Computed values

When CaRh6Ge3Sb in P-6m2 is calculated with r²SCAN, the unscreened plasma energy of free electrons is 3.19 eV, the least unscreened plasma energy over polarisations is 3.10 eV, the lowest plasmon is 19.44 eV, the plasmonic quality −ε1/ε2 at 633 nm is 0.05, the sunlight absorbed by an opaque piece is 45 % and the daylight through a 10 nm film is 25 %.
When Hf4CAs2N in P-3m1 is calculated with r²SCAN, the unscreened plasma energy of free electrons is 3.95 eV, the least unscreened plasma energy over polarisations is 2.71 eV, the lowest plasmon is 20.39 eV, the sunlight absorbed by an opaque piece is 48 %, the daylight through a 10 nm film is 30 % and the width of hyperbolic range is 0.00 eV.
When YMgPd2Ga2 in P-3m1 is calculated with r²SCAN, the unscreened plasma energy of free electrons is 6.04 eV, the least unscreened plasma energy over polarisations is 5.16 eV, the lowest plasmon is 13.57 eV, the plasmonic quality −ε1/ε2 at 633 nm is 1.2, the sunlight absorbed by an opaque piece is 31 % and the daylight through a 10 nm film is 47 %.
When Sr3Au4In in Immm is calculated with r²SCAN, the unscreened plasma energy of free electrons is 4.63 eV, the least unscreened plasma energy over polarisations is 2.77 eV, the lowest plasmon is 7.86 eV, the plasmonic quality −ε1/ε2 at 633 nm is 0.75, the sunlight absorbed by an opaque piece is 41 % and the daylight through a 10 nm film is 50 %.
We ran r²SCAN on NiPd2Zn in I4/mmm and found that its unscreened plasma energy of free electrons is 5.50 eV, its least unscreened plasma energy over polarisations is 5.21 eV, its plasmonic quality −ε1/ε2 at 633 nm is 0.18, its sunlight absorbed by an opaque piece is 36 %, its daylight through a 10 nm film is 18 % and its width of hyperbolic range is 0.00 eV.
We ran r²SCAN on SrPd2Pt in R-3m and found that its unscreened plasma energy of free electrons is 2.58 eV, its least unscreened plasma energy over polarisations is 2.40 eV, its lowest plasmon is 8.53 eV, its plasmonic quality −ε1/ε2 at 633 nm is 0.18, its sunlight absorbed by an opaque piece is 41 % and its daylight through a 10 nm film is 25 %.
We ran r²SCAN on LuHfH4 in P4/mmm and found that its unscreened plasma energy of free electrons is 3.94 eV, its least unscreened plasma energy over polarisations is 2.38 eV, its lowest plasmon is 19.22 eV, its sunlight absorbed by an opaque piece is 52 %, its daylight through a 10 nm film is 40 % and its width of hyperbolic range is 0.08 eV.
We ran r²SCAN on pyrite-type PdS2 in Pa-3 and found that its unscreened plasma energy of free electrons is 4.74 eV, its lowest plasmon is 1.84 eV, its width of clear window above plasmon is 0.00 eV, its sunlight absorbed by an opaque piece is 45 %, its daylight through a 10 nm film is 52 % and its mean interband ε2 from 800 to 2500 nm is 16.